Simulation summary

HOSY (P2$_1$/m), (010) slab, thickness t = 3.9 Å | DFT-HSE06 | surface energy: 0.55 J/m2